compound & space group & system & functional & remark & vacancy-induced Δμ$_{tot}$ [μ_B] \\
\hline
cubic double perovskite ReCrSr$_{2}$O$_{6}$ & - & neutral oxygen vacancy & r2SCAN meta-GGA & - & 0.00 \\
CrLaTeO$_{6}$ & P$\bar{3}$1c, #163 & neutral oxygen vacancy & r²SCAN+U & - & 0.00 \\
La2WN3 & C2/m & neutral N vacancy & r2SCAN meta-GGA & - & 0.94 \\
Rh2ZnB & Cmcm & neutral Zn vacancy & r2SCAN meta-GGA & - & 0.00 \\
RhMg$_{2}$Si$_{2}$ & C2/m, #12 & neutral magnesium vacancy & r2SCAN meta-GGA & - & 0.00 \\
Pt$_{3}$Y$_{4}$Si & Pmm2, #25 & neutral platinum vacancy & r2SCAN meta-GGA & - & 0.00 \\
MgSr$_{2}$Ge$_{2}$O$_{7}$ melilite & - & neutral oxygen vacancy & HSE06 hybrid DFT & - & 0.00 \\
GaLaTe$_{2}$ & P2$_{1}$/m, #11 & neutral gallium vacancy & r2SCAN meta-GGA & - & 0.00 \\
AlInSe$_{2}$ & I4/mcm, #140 & neutral indium vacancy & r2SCAN meta-GGA & - & 0.00 \\
Hf6In2N & P-3m1 & neutral N vacancy & r2SCAN meta-GGA & - & -5.98 \\
CaCs$_{2}$Br$_{4}$ & I4/mmm, #139 & neutral calcium vacancy & r²SCAN+rVV10 & - & 0.00 \\
TaHoN$_{2}$ & Pnma, #62 & neutral nitrogen vacancy & r2SCAN meta-GGA & 4f moments left out & 0.00 \\
KSbSe$_{2}$ & P$\bar{1}$, #2 & neutral selenium vacancy & r²SCAN+rVV10 & - & 0.00 \\
Rb$_{3}$AsS$_{4}$ & Pnma, #62 & neutral sulfur vacancy & r2SCAN meta-GGA & - & 0.00 \\
Zn$_{2}$GeS$_{4}$ & I$\bar{4}$, #82 & neutral sulfur vacancy & r2SCAN meta-GGA & - & 0.00 \\
Na6TlI8 & Fm-3m & neutral I vacancy & r²SCAN+rVV10 & - & 0.00 \\
Cd$_{4}$GeSe$_{6}$ & Cc, #9 & neutral cadmium vacancy & r²SCAN+rVV10 & - & 0.00 \\
TcTlO$_{3}$ & Pm$\bar{3}$m, #221 & neutral oxygen vacancy & r2SCAN meta-GGA & - & 0.00 \\
VMnAgO$_{4}$ & Pnma, #62 & neutral oxygen vacancy & r²SCAN+U & - & 0.00 \\
Hf$_{5}$Sc$_{3}$N$_{8}$ & R$\bar{3}$m, #166 & neutral nitrogen vacancy & r2SCAN meta-GGA & - & 0.00 \\
Nd$_{6}$Ge$_{3}$S$_{14}$ & P3, #143 & neutral sulfur vacancy & r²SCAN+rVV10 & 4f moments left out & 0.00 \\
InRbTe$_{2}$ & I4/mcm, #140 & neutral indium vacancy & r²SCAN+rVV10 & - & 1 \\
GaSe$_{2}$ & P$\bar{1}$, #2 & neutral gallium vacancy & r²SCAN+rVV10 & - & 1 \\
BeCu$_{2}$GeSe$_{4}$ & I$\bar{4}$, #82 & neutral selenium vacancy & r2SCAN meta-GGA & - & 0.00 \\